DFT results

compound; symmetry; theory; result
monoclinic BaSrMgO3; C2/c, no. 15; HSE06; formation enthalpy -2.6 eV atom⁻¹
ErAsSe; Pnma; r2SCAN+rVV10; "modulus of rigidity 59 GPa; Young modulus 143 GPa"